* cubic Laves phase Al₂Lu (space group #227), r2SCAN-optimized geometry: HSE06 + Boltzmann transport with a constant mean free path (remark: the same calculation in r2SCAN missed its lab check) apparent carrier conc. n_Hall at 295 K (from magnitude of avg. R_H) 2.07 ×10²² cm⁻³, Hall-effect mobility at 295 K per nm of carrier mean free path 2.09 cm2/V·s
* Y3Os (space group Pnma), r2SCAN structure, axes c < a < b: PBEsol + Boltzmann transport with a constant mean free path (remark: the same calculation in r2SCAN missed its lab check) apparent carrier conc. n_Hall at 295 K (from magnitude of avg. R_H) 1.17 ×10²² cm⁻³, Hall-effect mobility at 295 K per nm of carrier mean free path 1.68 cm2/V·s
* SrPt₃Al₂ (space group #191), r2SCAN-optimized geometry: r2SCAN with spin–orbit coupling + Boltzmann transport with a constant mean free path (remark: the same calculation in r2SCAN missed its lab check; so anisotropic that a polycrystal's value can lie far from the mean) apparent carrier conc. n_Hall at 295 K (from magnitude of avg. R_H) 2.50 ×10²² cm⁻³, Hall-effect mobility at 295 K per nm of carrier mean free path 1.39 cm2/V·s
* Ba₂Bi₃ (space group #71), r2SCAN-relaxed structure, a < b < c: HSE06 + Boltzmann transport with a constant mean free path (remark: the same calculation in r2SCAN missed its lab check; without dispersion, so weakly bound layers or chains may lie too far apart; so anisotropic that a polycrystal's value can lie far from the mean) apparent carrier conc. n_Hall at 295 K (from magnitude of avg. R_H) 0.562 ×10²² cm⁻³, Hall-effect mobility at 295 K per nm of carrier mean free path 4.07 cm2/V·s
* η-MgZn₂ (space group #194), r2SCAN-optimized geometry: LAK + Boltzmann transport with a constant mean free path (remark: the same calculation in r2SCAN missed its lab check) apparent carrier conc. n_Hall at 295 K (from magnitude of avg. R_H) 1.46 ×10²² cm⁻³, Hall-effect mobility at 295 K per nm of carrier mean free path 2.45 cm2/V·s
* Rb₂Zn₅Sb₄ (space group #63), at the r2SCAN equilibrium geometry, lattice constants ordered b < a < c: r2SCAN with spin–orbit coupling + Boltzmann transport with a constant mean free path (remark: the same calculation in r2SCAN missed its lab check; without dispersion, so weakly bound layers or chains may lie too far apart; its Fermi surface is small, so slight doping could change this greatly; it has a gap, or nearly one, in some functional, so may be no metal; so anisotropic that a polycrystal's value can lie far from the mean) apparent carrier conc. n_Hall at 295 K (from magnitude of avg. R_H) 0.221 ×10²² cm⁻³, Hall-effect mobility at 295 K per nm of carrier mean free path 0.774 cm2/V·s
* CaCuIn₂ (space group #63), r2SCAN-relaxed structure, a < c < b: HSE06 + Boltzmann transport with a constant mean free path (remark: the same calculation in r2SCAN missed its lab check) apparent carrier conc. n_Hall at 295 K (from magnitude of avg. R_H) 6.26 ×10²² cm⁻³, Hall-effect mobility at 295 K per nm of carrier mean free path 0.508 cm2/V·s
* YNiAl₂ (space group #63), r2SCAN-relaxed structure, a < c < b: PBEsol + Boltzmann transport with a constant mean free path (remark: the same calculation in r2SCAN missed its lab check; so anisotropic that a polycrystal's value can lie far from the mean) apparent carrier conc. n_Hall at 295 K (from magnitude of avg. R_H) 2.67 ×10²² cm⁻³, Hall-effect mobility at 295 K per nm of carrier mean free path 1.34 cm2/V·s
* ScPdSi (space group #62), at the r2SCAN equilibrium geometry, lattice constants ordered b < a < c: r2SCAN + Boltzmann transport with a constant mean free path (remark: this method missed its lab check; so anisotropic that a polycrystal's value can lie far from the mean) apparent carrier conc. n_Hall at 295 K (from magnitude of avg. R_H) 2.69 ×10²² cm⁻³, Hall-effect mobility at 295 K per nm of carrier mean free path 1.27 cm2/V·s
* BaAg (space group #62), r2SCAN-relaxed structure, b < c < a: LAK + Boltzmann transport with a constant mean free path (remark: the same calculation in r2SCAN missed its lab check; the mean Hall coefficient's sign depends on the scattering that is assumed) apparent carrier conc. n_Hall at 295 K (from magnitude of avg. R_H) 1.86 ×10²² cm⁻³, Hall-effect mobility at 295 K per nm of carrier mean free path 1.09 cm2/V·s
* Ba3CrN3 (space group P63/m), r2SCAN structure: LAK + Boltzmann transport with a constant mean free path (remark: the same calculation in r2SCAN missed its lab check; the structure isn't fully relaxed; so anisotropic that a polycrystal's value can lie far from the mean; numerically unsure, as it hardly conducts in one direction) apparent carrier conc. n_Hall at 295 K (from magnitude of avg. R_H) 0.0355 ×10²² cm⁻³
* Td-NbIrTe₄ (space group #31), r2SCAN-relaxed structure, a < b < c: r2SCAN + Boltzmann transport with a constant mean free path (remark: this method missed its lab check; without dispersion, so weakly bound layers or chains may lie too far apart; its Fermi surface is small, so slight doping could change this greatly; the bands' parts of the mean Hall coefficient nearly cancel, so unequal scattering could change even its sign; so anisotropic that a polycrystal's value can lie far from the mean) apparent carrier conc. n_Hall at 295 K (from magnitude of avg. R_H) 0.222 ×10²² cm⁻³, Hall-effect mobility at 295 K per nm of carrier mean free path 1.67 cm2/V·s
* W₃Ni₂N (space group #213), r2SCAN-optimized geometry: LAK + Boltzmann transport with a constant mean free path (remark: the same calculation in r2SCAN missed its lab check) apparent carrier conc. n_Hall at 295 K (from magnitude of avg. R_H) 1.93 ×10²² cm⁻³, Hall-effect mobility at 295 K per nm of carrier mean free path 0.807 cm2/V·s
* Nb₇As₄ (space group #12), r2SCAN-relaxed structure, b < c < a: r2SCAN + Boltzmann transport with a constant mean free path (remark: this method missed its lab check; the bands' parts of the mean Hall coefficient nearly cancel, so unequal scattering could change even its sign) apparent carrier conc. n_Hall at 295 K (from magnitude of avg. R_H) 9.13 ×10²² cm⁻³, Hall-effect mobility at 295 K per nm of carrier mean free path 0.307 cm2/V·s
* YPb₂ (space group #63), r2SCAN-relaxed structure, c < a < b: HSE06 + Boltzmann transport with a constant mean free path (remark: the same calculation in r2SCAN missed its lab check) apparent carrier conc. n_Hall at 295 K (from magnitude of avg. R_H) 18.7 ×10²² cm⁻³, Hall-effect mobility at 295 K per nm of carrier mean free path 0.220 cm2/V·s
* YTe₂ (space group #129), r2SCAN-optimized geometry: r2SCAN with spin–orbit coupling + Boltzmann transport with a constant mean free path (remark: the same calculation in r2SCAN missed its lab check; without dispersion, so weakly bound layers or chains may lie too far apart; may not be converged; so anisotropic that a polycrystal's value can lie far from the mean; numerically unsure, as it hardly conducts in one direction) apparent carrier conc. n_Hall at 295 K (from magnitude of avg. R_H) 0.378 ×10²² cm⁻³
* SrPdSi (space group #198), r2SCAN-optimized geometry: r2SCAN with spin–orbit coupling + Boltzmann transport with a constant mean free path (remark: the same calculation in r2SCAN missed its lab check) apparent carrier conc. n_Hall at 295 K (from magnitude of avg. R_H) 0.544 ×10²² cm⁻³, Hall-effect mobility at 295 K per nm of carrier mean free path 2.77 cm2/V·s
* hexagonal close-packed Pb, r2SCAN-optimized geometry: LAK + Boltzmann transport with a constant mean free path (remark: the same calculation in r2SCAN missed its lab check) apparent carrier conc. n_Hall at 295 K (from magnitude of avg. R_H) 15.3 ×10²² cm⁻³, Hall-effect mobility at 295 K per nm of carrier mean free path 0.471 cm2/V·s
* Pd₅HgSe (space group #123), r2SCAN-optimized geometry: r2SCAN with spin–orbit coupling + Boltzmann transport with a constant mean free path (remark: the same calculation in r2SCAN missed its lab check) apparent carrier conc. n_Hall at 295 K (from magnitude of avg. R_H) 1.79 ×10²² cm⁻³, Hall-effect mobility at 295 K per nm of carrier mean free path 1.29 cm2/V·s
* KRh₂P₂ (space group #139), r2SCAN-optimized geometry: LAK + Boltzmann transport with a constant mean free path (remark: the same calculation in r2SCAN missed its lab check; so anisotropic that a polycrystal's value can lie far from the mean; numerically unsure, as it hardly conducts in one direction) apparent carrier conc. n_Hall at 295 K (from magnitude of avg. R_H) 1.36 ×10²² cm⁻³
* CaPtP (space group #26), r2SCAN-relaxed structure, a < c < b: r2SCAN + Boltzmann transport with a constant mean free path (remark: this method missed its lab check; its Fermi surface is small, so slight doping could change this greatly; it has a gap, or nearly one, in some functional, so may be no metal; the bands' parts of the mean Hall coefficient nearly cancel, so unequal scattering could change even its sign; so anisotropic that a polycrystal's value can lie far from the mean) apparent carrier conc. n_Hall at 295 K (from magnitude of avg. R_H) 0.0560 ×10²² cm⁻³, Hall-effect mobility at 295 K per nm of carrier mean free path 2.81 cm2/V·s
* Rh₆Sn₅B₂ (space group #189), r2SCAN-optimized geometry: r2SCAN with spin–orbit coupling + Boltzmann transport with a constant mean free path (remark: the same calculation in r2SCAN missed its lab check) apparent carrier conc. n_Hall at 295 K (from magnitude of avg. R_H) 2.20 ×10²² cm⁻³, Hall-effect mobility at 295 K per nm of carrier mean free path 1.17 cm2/V·s
* BaRhIn₂ (space group #63), r2SCAN-relaxed structure, a < c < b: r2SCAN with spin–orbit coupling + Boltzmann transport with a constant mean free path (remark: the same calculation in r2SCAN missed its lab check) apparent carrier conc. n_Hall at 295 K (from magnitude of avg. R_H) 6.90 ×10²² cm⁻³, Hall-effect mobility at 295 K per nm of carrier mean free path 0.429 cm2/V·s
* Ir3Ge7 (space group Im-3m), r2SCAN structure: r2SCAN + Boltzmann transport with a constant mean free path (remark: this method missed its lab check) apparent carrier conc. n_Hall at 295 K (from magnitude of avg. R_H) 0.0478 ×10²² cm⁻³, Hall-effect mobility at 295 K per nm of carrier mean free path 9.58 cm2/V·s